r2SCAN predicts that the (100) surface of WRuNi2 in I4/mmm (3.6 Å film) has an average DOS within approximately ±0.2 eV of the Fermi level of 0.820 states/eV per atom.
r2SCAN predicts that an atomically thin sheet of monoclinic TaSn₂S₆ in No. 12 (2 layers thick) has an average DOS within approximately ±0.2 eV of the Fermi level of 0.174 states/eV per atom.
r²SCAN+SOC predicts that a (112̄0)-oriented surface of rhombohedral Hf₂WTiC₄ in No. 160 (film thickness 4.7 Å) has an average DOS within approximately ±0.2 eV of the Fermi level of 0.420 states/eV per atom.
HSE12s gives a (110)-oriented surface of monoclinic ordered InAs₀.₄Sb₀.₆ in No. 12 (film thickness 7.8 Å) (remark: doubtful: the cells may differ in a second way, such as a distortion that only some of them made, so their differences needn't come from the stated change) an average DOS within approximately ±0.2 eV of the Fermi level of 0.151 states/eV per atom.
r²SCAN+SOC gives trigonal La₃GeS₂ in No. 164 an average DOS within approximately ±0.2 eV of the Fermi level of 0.393 states/eV per atom.
PBEsol predicts that NbWMo in C2/m has an average DOS within approximately ±0.2 eV of the Fermi level of 0.486 states/eV per atom.
SCAN+rVV10 gives the (100) surface of AuAsTe in C2/m (11.5 Å film) an average DOS within approximately ±0.2 eV of the Fermi level of 0.138 states/eV per atom.
PBEsol gives a slab model of the (110) surface of RhCo (approximately 9 Å thick, {100} in cubic notation, with niobium replacing the outermost cobalt) an average DOS within approximately ±0.2 eV of the Fermi level of 1.327 states/eV per atom, a degree of spin polarisation around EF of -19.27 % and a largest on-site spin moment of 1.764 μB.
SOGGA predicts that the (0001) surface of Nb2V3Mo2 in R-3m (12.5 Å film) has an average DOS within approximately ±0.2 eV of the Fermi level of 1.200 states/eV per atom.
PBEsol gives tetragonal Nb₄VMn₅ in No. 123 an average DOS within approximately ±0.2 eV of the Fermi level of 0.357 states/eV per atom, a modulus of rigidity (Hill average) of 96.07 GPa, an E_Hill of 254.5 GPa, a second-order elastic constant C11 of 460.6 GPa, a second-order elastic constant C12 of 127.0 GPa and a second-order elastic constant C13 of 135.6 GPa.
HSE12s predicts that a (110)-oriented surface of cubic CoNiZnGe in No. 216 (film thickness 8.1 Å) has an average DOS within approximately ±0.2 eV of the Fermi level of 0.268 states/eV per atom, a degree of spin polarisation around EF of 7.60 % and a largest on-site spin moment of 1.979 μB.
PBEsol gives the (100) surface of Zr4TiIn3 in I4/mmm (4.3 Å film) an average DOS within approximately ±0.2 eV of the Fermi level of 1.312 states/eV per atom.
LDA gives orthorhombic ordered Zr₀.₄Ti₀.₆N in No. 71 an average DOS within approximately ±0.2 eV of the Fermi level of 0.424 states/eV per atom.
PBEsol gives a (010)-oriented surface of orthorhombic Sc₆Zn₅Si in No. 65 (film thickness 21.0 Å) an average DOS within approximately ±0.2 eV of the Fermi level of 0.900 states/eV per atom.
SCC-DFTB (tight binding) predicts that Ag in Fm-3m has an average DOS within approximately ±0.2 eV of the Fermi level of 0.338 states/eV per atom and a Fermi-surface average of vF of 11.65 10⁵ m/s.
LDA gives a (100) film of SrPdZnSn2 (about 9 Å thick (on the ordered crystal's own axes), with Pt for the outermost Pd) (remark: doubtful) an average DOS within approximately ±0.2 eV of the Fermi level of 0.549 states/eV per atom.